TiN(111) whose next N layer is entirely O, with one O in three carrying H, and with the surface product of O-H* + MoOF$_4$ → O-MoOF$_3$* + HF, reaction MoOF3* + H2 → MoHF3(OH)*, lateral cell area 0.93 nm², under 10 Pa of gas
functional: transition-state theory on rev-vdW-DF2//r2SCAN+rVV10
remark: not checked against measurements; with estimated vibrations
log10[k(250 °C)/s⁻¹] for the adsorbed precursor state reacting: -6.4

a-SiO$_2$ with an OH site density of 4.1 sites/nm², reaction C5H10F3OSi* + H* → C5H11F3OSi at a full inhibitor layer of (dimethylamino)dimethyl(3,3,3-trifluoropropyl)silane (bound by SiMe2(C2H4CF3)(NMe2) + H* → SiC5H10F3* + C2H7N; 2.1 per nm²), 1.45 nm² periodic slab model
functional: ωB97M-V//r2SCAN+rVV10
remark: r2SCAN+rVV10 missed its lab check on layers' densities and losses; one patch of a glass that a learned potential made; the reference surface relaxed to a lower form; the slab has a lower form
reaction energy to the adsorbed products: 2.10 eV
reaction energy including product desorption: 3.04 eV
E$_{des}$ of the gaseous product: 0.94 eV

a-HfO$_2$ with an OH site density of 6.7 sites/nm², reaction [C6H6N]* + GaMe3 → Me* + [C6H6N]GaMe2 (GaMe3 = trimethylgallium) at a full inhibitor layer of aniline (bound by aniline + OH* → C6H6N* + H2O; 4.2 per nm²), lateral cell area 1.19 nm², under 10 Pa of gas
functional: transition-state theory on ωB97M-V//r2SCAN+rVV10
remark: not checked against measurements; from a constrained structure, not a true saddle; one patch of a glass that a learned potential made; with estimated vibrations
log10 of the net turnover frequency in s⁻¹ at 150 °C, neglecting competing reactions: -16.8
log10 of the net turnover frequency in s⁻¹ at 250 °C, neglecting competing reactions: -14.4
log10 of the net turnover frequency in s⁻¹ at 350 °C, neglecting competing reactions: -12.7

W(110) (clean surface), tricarbonyl(cycloheptatriene)molybdenum adsorbed on a full inhibitor layer of butylphosphonic acid (bound by BuPO3H2 → PC4H10O3* + ½ H2; 5.4 per nm²), 1.48 nm² periodic slab model
functional: transition-state theory on r2SCAN+rVV10
remark: not checked against measurements; with estimated vibrations
Arrhenius activation energy of molecular desorption at 250 °C: 0.55 eV
log10 k$_{des}$ (k$_{des}$ in s⁻¹) for desorption of the intact molecule at 150 °C: 11.3
log10 k$_{des}$ (k$_{des}$ in s⁻¹) for desorption of the intact molecule at 250 °C: 12.6